DFT results

Mn3As2 [P4/nmm, #129] by r2SCAN → E_f -0.28 eV per atom
ThBe2C2 [Fddd] by PBE → net magnetic moment μ 0.00 μB per atom
Na2Ag4S3 [C2/m, #12] by r2SCAN → E_f -0.52 eV per atom
HfZrZn2 [Fm-3m, #225] by r2SCAN → D_calc 9.24 g/cm³, decomposition energy (negative if stable) 18 meV atom⁻¹, cohesive energy per atom 4.03 eV per atom, DOS(E_F) 0.18 per eV per atom